Simulation summary

* Ag16CdMg7O32 in I-4: hybrid DFT (HSE06) atomic volume 11.6 Å3/atom